Cs2LiVO4 (space group Cmc21) by r²SCAN -> VB1–VB2 splitting 0.00 eV
ZnBe₃O₄ (space group I4̄2m) by r²SCAN -> r2SCAN band gap without spin-orbit coupling 5.16 eV
CrSnSeF₂ (space group P4/mmm) by r²SCAN -> color coordinate L* 75, a* value -2, b* (CIELAB color) 2, C* value in CIELAB color space 3
Cs₂CaRuH₆ (space group P3̄m1) by r²SCAN -> avg. Bader vol. (Cs) 41.4 Å³, avg. Bader vol. (Ca) 16.1 Å³, avg. Bader vol. (Ru) 18.4 Å³, avg. Bader vol. (H) 13.2 Å³
PbAcO (space group P4/nmm) by r2SCAN+rVV10 -> calculated Eg (with SOC) 0.00 eV
Mg2MoPd9 (space group P4/mmm) by r²SCAN -> σ_abs/V for a small spherical nanoparticle in water at λ = 400–700 nm 12 μm²/μm³, σ_abs/V for a small spherical nanoparticle in water at λ = 700–1350 nm 3.1 μm²/μm³
Tl₄Ta₂S₁₁ (space group P1̄) by r2SCAN+rVV10 -> dNN(S–S) 2.08 Å, minimum tantalum–sulfur bond distance d_min 2.28 Å, minimum thallium–sulfur bond distance d_min 2.95 Å
Ti4C2AsS (space group P-6m2) by r²SCAN -> color coordinate L* 75, a* value 2, b* (CIELAB color) 8, C* value in CIELAB color space 8
Mg₅Tl₂ (space group Ibam) by r²SCAN -> minimum magnesium–thallium bond distance d_min 2.92 Å
Fr₂Rb₂OAt₂ (space group I4/mmm) by HSE06 -> calculated lowest direct bandgap 1.78 eV, calculated Eg (with SOC) 1.76 eV, calculated SOC-corrected minimum direct gap 1.76 eV
Rh₄AuAl₅ (space group P4/mmm) by r²SCAN -> ε2^inter(3 eV) 9.5, ε2^inter(5 eV) 5.2
Pt3Zn10 (space group Cm) by r²SCAN -> avg. Bader vol. (Pt) 20.0 Å³, avg. Bader vol. (Zn) 12.6 Å³
C10H6Br4Cl2CoN2 (space group P-4b2) by HSE06 -> calculated lowest direct bandgap 4.03 eV
alpha-VTeO₄ (space group P2₁/c) by r2SCAN+U+rVV10 -> effective mass of electrons 3.10 m₀
CaMg₃Pt₂ (space group C2/m) by r²SCAN -> calculated Eg (with SOC) 0.00 eV
SrAu₂GaAl (space group P4/nmm) by r²SCAN -> bare plasma frequency ωpl 5.06 eV, root mean square (RMS) electron velocity on the Fermi surface 7.12 ×10⁵ m/s, interconnect figure of merit ρλ 14.2 ×10⁻¹⁶ Ω m², smallest principal plasma frequency 3.76 eV, maximum plasma energy ħω_p 5.60 eV, ρλ along the most favorable axis 11.2 ×10⁻¹⁶ Ω m²